| Crystal | Symmetry | Case | Functional | Result | measured |
|---|---|---|---|---|---|
| ordered GaP0.6As0.4 | Cm | at 3 GPa | DFT (r2SCAN) | calculated smallest direct gap 2.009 eV | GaP0.6As0.4 (alloy, F-43m): smallest direct gap 2.16 eV (polycrystal, 1e+17 carriers per cm³, 300 K, electroreflectance) |
| LiLuC2O6 | R-3 | - | CAM-B3LYP | calculated smallest direct gap 10.50 eV | - |
| LuSnSbTe4 | R3m | - | optPBE-vdW | calculated smallest direct gap 0.561 eV | - |
| BeCdSi2As4 | I-4 | uniaxial strain ∥ [001]: -1.5% | hybrid DFT (HSE06) | calculated smallest direct gap 1.826 eV; energy relative to the unstrained cell 1.276 meV/atom; uniaxial stress, positive in tension -1.256 GPa | - |